Computed values

crystal & symmetry & system & theory & remark & result & lab value \\
\hline
MgGa2GeN4 & Pmn21 & face: (1 0 0) & a search for surface states (r2SCAN) & - & calculated portion of the bandgap spanned by surface states 0.43 eV; calculated in-gap extent of occupied surface states above the bulk VBM 0.23 eV; calculated extent of unoccupied surface states into the band gap 0.20 eV & - \\
Ti3Y2O9 & Pmc21 & ion: Cu, by: interstitial, directions: 1 & a search for hops corrected in HSE06 (with a learned potential, which alone relaxed some or all structures) & - & lowest barrier to long-range interstitial Cu migration with the HSE06 hybrid functional 0.763 eV & - \\
PdFe3 & Fm-3m & F interstitial defect & r2SCAN & with a doubt in its output & interstitial fluorine binding energy 0.04 eV & - \\
Ni3Y2Si5 & Ibam & - & r2SCAN & - & crystal elongation from the Wulff construction 1.09; flatness of the equilibrium crystal shape 1.01; dominant facet family's share of the equilibrium crystal shape (ECS) area 25 %; Wulff-shape surface energy Σγ_hkl A_hkl/ΣA_hkl 1.567 J/m^2; 5 nm particle formation energy -0.625 eV atom⁻¹; sphericity of the Wulff shape 0.96 & - \\
CaYAlO4 & I4mm & - & r2SCAN+rVV10 & - & CBM effective mass 0.60 m₀ & - \\
SnBi4Te7 & P-3m1 & - & r2SCAN+rVV10 & - & heat of formation -0.27 eV atom⁻¹ & formation enthalpy = -255.8 kJ/mol (298 K, EMF) \\
Ag16HgGa8Al7Te32 & I-4 & - & r2SCAN+rVV10 & - & V/N 30.4 Å³/atom & - \\
BiTlTe2 & R-3m & - & r2SCAN+rVV10 & - & theoretical density 8.00 g/cm3; formation energy with respect to competing phases -36 meV/atom; cohesive energy 2.82 eV atom⁻¹ & density = 8.15 g/cm³ (X-ray density) \\
SbPO2F6 & P-1 & (101) surface & r2SCAN+rVV10 & - & surface energy per unit area 0.11 J/m^2 & - \\
NiTaCs2S4 & C2/c & - & r2SCAN+rVV10 & - & K0 22 GPa & - \\
Cu2LiF5 & C2/c & - & r2SCAN & - & largest atomic magnetic moment 0.76 μ_B; magnetic polarization J 0.00 T; energy gain of the FM state over the most stable alternative spin configuration -10 meV per magnetic atom & - \\
Hf6FePb2 & P-62m & - & r2SCAN & - & V/N 21.3 Å³/atom & - \\
AgCdSb & F-43m & (110) surface & r2SCAN & - & surface energy per unit area 0.56 J/m^2 & - \\
In3AsP2 & Cc & As interstitial & the study of a defect in DD-RSH-CAM (with r2SCAN+rVV10's lattice and size correction) & - & depth of the defect donor level below the conduction band edge (DD-RSH-CAM functional) 0.26 eV; depth of the deepest CTL from the closest band edge (DD-RSH-CAM functional) 0.35 eV & - \\
AlCuTeSe & I212121 & - & r2SCAN+rVV10 & - & K0 65 GPa & - \\
Sc3LiO4 & Pm-3m & - & r2SCAN+rVV10 & - & heat of formation -3.27 eV atom⁻¹ & - \\
Ga4Mg8Ca & I4/mmm & - & r2SCAN+rVV10 & - & heat of formation -0.17 eV atom⁻¹ & - \\
Sc3SbTe2 & Immm & (100) surface plane & r2SCAN & on the ScTe side of (100), next to Sc & r2SCAN activation energy for dissociation of adsorbed H2 0.01 eV; r²SCAN transition state energy for dissociative chemisorption of H2 -0.22 eV; r2SCAN dissociative adsorption energy of H2 (adjacent fragments) -0.90 eV & - \\
Ru2Mo & Cmcm & - & r2SCAN & - & net spin moment 0.00 μB per atom & - \\
In2LiPSe2 & I-4m2 & - & HSE06 & - & net spin moment 0.00 μB per atom & - \\
ZrCuCsSe3 & Cmcm & - & r2SCAN & - & net spin moment 0.00 μB per atom & - \\
Ca5Ge3O11 & C2/m & - & HSE06 & - & calculated band gap 5.19 eV & - \\
SrSI & C2/m & - & r2SCAN+rVV10 & - & V/N 35.6 Å³/atom & - \\
Ir8Ni7La16PbO48 & P-1 & - & r2SCAN+U & the magnetic order is undecided & net spin moment 0.05 μB per atom & - \\
LaSi3N5 & P212121 & (100) surface plane & r2SCAN+rVV10 & about 0.8 eV more on a face of like energy & semilocal EA 0.79 eV; semilocal IP 4.49 eV & - \\
SnCo2Er2 & Cmmm & (010) surface plane & r2SCAN & on the Er side of (010), next to Er & DFT-r2SCAN reaction barrier for H2 dissociation starting from the free molecule and clean surface 0.021 eV & - \\
Zn12Th & I4/mmm & - & r2SCAN & - & V/N 15.6 Å³/atom & - \\
In6Cu6Ca & Immm & (013) surface plane & r2SCAN & - & surface energy per unit area 0.98 J/m^2 & - \\
RhCo5Ca24O36 & P-3 & - & r2SCAN+U & - & V/N 12.2 Å³/atom & - \\
Ag17Cu23 & P1 & H interstitial defect & r2SCAN & - & interstitial hydrogen binding energy -0.26 eV; effective volume of one added hydrogen atom 3.0 Å^3; M_tot(host cell + one H atom) − M_tot(host cell) 0.00 μ_B & - \\
GaNb3C2 & P63/mmc & - & r2SCAN & - & theoretical density 7.73 g/cm3; formation energy with respect to competing phases -1 meV/atom; cohesive energy 6.87 eV atom⁻¹; density of states at the Fermi energy 0.26 per eV per atom & - \\
Ga2ZnGeN4 & I-42m & neutral Zn vacancy & r2SCAN & - & vacancy-induced Δμ_tot 2 μ_B & - \\